DFT results

r2SCAN predicts that hexagonal Re2RuIr (space group No. 187) has a reflectance at 58.4 nm by TDDFT of 41.3 %, a reflectance at 30.4 nm by TDDFT of 0.80 %, a depth of absorption at 58.4 nm by TDDFT of 3.7 nm and a depth of absorption at 30.4 nm by TDDFT of 22.2 nm.
r2SCAN predicts that CoSi3 (space group Im-3) has a reflectance at 58.4 nm by TDDFT of 9.6 %, a reflectance at 30.4 nm by TDDFT of 0.28 %, a depth of absorption at 58.4 nm by TDDFT of 28.5 nm and a depth of absorption at 30.4 nm by TDDFT of 71.8 nm.
r2SCAN predicts that RuBeP (space group Pnma) has a reflectance at 58.4 nm by TDDFT of 33.4 %, a reflectance at 30.4 nm by TDDFT of 0.84 %, a depth of absorption at 58.4 nm by TDDFT of 7.5 nm and a depth of absorption at 30.4 nm by TDDFT of 27.3 nm.
r2SCAN gives tetragonal Pt2B (space group No. 136) a reflectance at 58.4 nm by TDDFT of 18.0 %, a reflectance at 30.4 nm by TDDFT of 3.07 %, a depth of absorption at 58.4 nm by TDDFT of 5.6 nm and a depth of absorption at 30.4 nm by TDDFT of 9.9 nm.
r2SCAN predicts that LiSi11B6 (space group Cmce) has a reflectance at 58.4 nm by TDDFT of 7.1 %, a reflectance at 30.4 nm by TDDFT of 0.25 %, a depth of absorption at 58.4 nm by TDDFT of 37.3 nm and a depth of absorption at 30.4 nm by TDDFT of 173.9 nm.
r2SCAN gives K13Sr6O6 (space group P4/mmm) a reflectance at 58.4 nm by TDDFT of 0.90 %, a reflectance at 30.4 nm by TDDFT of 0.32 %, a depth of absorption at 58.4 nm by TDDFT of 28.6 nm and a depth of absorption at 30.4 nm by TDDFT of 55.3 nm.
r2SCAN gives Ru2B (space group P42/mnm) a reflectance at 58.4 nm by TDDFT of 24.4 %, a reflectance at 30.4 nm by TDDFT of 0.99 %, a depth of absorption at 58.4 nm by TDDFT of 5.6 nm and a depth of absorption at 30.4 nm by TDDFT of 20.0 nm.
r2SCAN predicts that Li5Si2B12 (space group P21/m) has a reflectance at 58.4 nm by TDDFT of 10.0 %, a reflectance at 30.4 nm by TDDFT of 0.34 %, a depth of absorption at 58.4 nm by TDDFT of 17.9 nm and a depth of absorption at 30.4 nm by TDDFT of 95.9 nm.
r2SCAN gives rhombohedral Be3Si4CN6 (space group No. 146) a reflectance at 58.4 nm by TDDFT of 43.1 %, a reflectance at 30.4 nm by TDDFT of 1.12 %, a depth of absorption at 58.4 nm by TDDFT of 6.1 nm and a depth of absorption at 30.4 nm by TDDFT of 29.8 nm.
r2SCAN predicts that marcasite ferrous disulfide has a reflectance at 58.4 nm by TDDFT of 34.1 %, a reflectance at 30.4 nm by TDDFT of 0.67 %, a depth of absorption at 58.4 nm by TDDFT of 7.0 nm and a depth of absorption at 30.4 nm by TDDFT of 52.4 nm.
r2SCAN gives Mo5Si3C (space group P63/mcm) a reflectance at 58.4 nm by TDDFT of 33.4 %, a reflectance at 30.4 nm by TDDFT of 1.62 %, a depth of absorption at 58.4 nm by TDDFT of 8.2 nm and a depth of absorption at 30.4 nm by TDDFT of 9.5 nm.
r2SCAN predicts that tetragonal LiAl5S8 (space group No. 81) has a reflectance at 58.4 nm by TDDFT of 8.7 %, a reflectance at 30.4 nm by TDDFT of 0.21 %, a depth of absorption at 58.4 nm by TDDFT of 23.7 nm and a depth of absorption at 30.4 nm by TDDFT of 431.2 nm.